First-principles data

At the r²SCAN level, AgAu4I4Cl (I212121) shows a magnetic moment of 0.00 μB per atom.
According to r2SCAN+rVV10, PtSe4 (P21/c) has a shear modulus of 20 GPa and a Young's modulus of 51 GPa.
According to r²SCAN, GdScWO6 (Pna21) (remark: the magnetic order is undecided) has a largest atomic moment of 6.87 μB, a magnetisation of 0.00 T and a lead of parallel spins over the best other order of 0.0 meV per magnetic atom.
According to a model fitted to full electron-phonon transport (PBEsol, on bands fitted to HSE06's), rhombohedral aluminium carbide (R-3m) has a peak power factor with electrons of 51 μW/(cm K²).
According to AMSET without the carriers' screening of phonons (r2SCAN's bands fitted to HSE06's, with spin-orbit coupling), Sr2Ge (distrontium germanide) (Fm-3m) (temperature: 600, bands: hse06, carriers: electrons, doping: 19) has a mobility of electrons at 600 K by AMSET of 15 cm²/(V s), a mobility of electrons at 600 K by AMSET along the second-best axis of 15 cm²/(V s), a share of polar phonons in the pure crystal's scattering of electrons at 600 K of 92 %, a rate at which polar phonons scatter electrons in the pure crystal at 600 K of 164.3 per ps, a mobility with 10¹⁹ electrons per cm³ at 600 K by AMSET of 14 cm²/(V s) and a conductivity with 10¹⁹ electrons per cm³ at 600 K by AMSET of 23 S/cm.
According to r2SCAN+rVV10, CaSnN2 (R-3m) has a shear modulus of 106 GPa and a Young's modulus of 262 GPa.
At the r2SCAN+U level, ThHfV2O9 (Cmc21) shows a volume of 16.2 Å³ per atom.
At the r2SCAN+U level, MgTiVO4 (P4122) shows a calculated Kane energy of the transition across the least direct gap of 0.00 eV, a calculated height of the onset of absorption above the band gap of 0.04 eV, a birefringence at 589 nm of 0.063 and a refractive index at 589 nm of 0.83.